Simulation summary

HfO2 (space group Pca21, orthorhombic), Mg_{Hf}-Mg_{Hf} complex, charge -1, spin 1/2, about C1 symmetry, nucleus: Hf with 7 O at 2.04 to 2.50 Å, 3.25 Å from the atom with the most spin by r2SCAN on HSE06 geometries (remark: this charge is never the stable one; the electron may be partly the host's own; the isotropic part lacks core polarization) -> Hf-177 isotropic HFCC -1.74 MHz, dipolar ¹⁷⁷Hf hyperfine coupling constant T (A∥ = a_iso + 2T) 2.18 MHz